Computed values

At the r2SCAN+rVV10 level, Li/Si co-doped rocksalt GaN with 12.5% Li and 25% Si on the cation sites (0 GPa, Ga30Si12Li6N48 quasirandom supercell, single configuration) shows a mean Bader charge of Ga of 1.74 e, a mean Bader charge of Li of 0.88 e, a mean Bader charge of Si of 3.12 e and a mean Bader charge of N of -1.98 e.
According to r2SCAN+rVV10, rock salt GaN with Be on 16.7% of the cation sites and Si on 16.7% of the cation sites (stress-free, one quasi-random Ga32Be8Si8N48 cell) has a mean Bader charge of Ga of 1.76 e, a mean Bader charge of Si of 3.13 e, a mean Bader charge of Be of 1.73 e and a mean Bader charge of N of -1.98 e.
According to r2SCAN+rVV10, wurtzite-type GaN with iron substituted on 16.7% of the cation sites (0 GPa, Ga40Fe8N48 quasirandom supercell, single configuration) (remark: an electronic state is unsure) has a mean Bader charge of Ga of 1.67 e, a mean Bader charge of Fe of 1.55 e and a mean Bader charge of N of -1.65 e.
At the r2SCAN+rVV10 level, layered hexagonal GaN alloyed with In (8.33% of the cation sublattice), flat layers imposed (on a wurtzite-phase (0001) template at -3% epitaxial strain, single quasirandom Ga44In4N48 supercell) shows a mean Bader charge of Ga of 1.64 e, a mean Bader charge of In of 1.61 e and a mean Bader charge of N of -1.64 e.